Crystal & Symmetry & Method & Remark & Energy of mixing ΔE$_{mix}$ (reference states: Co$_{5}$Ga and Fe$_{5}$Ga, both in space group C2/m) [meV per atom] \\
\hline
monoclinic Fe$_{2}$Co$_{3}$Ga & No. 12 & MACE-MPA-0 (machine-learned potential) & doubtful: the cell and its end members may not have kept one structure & -20.99 \\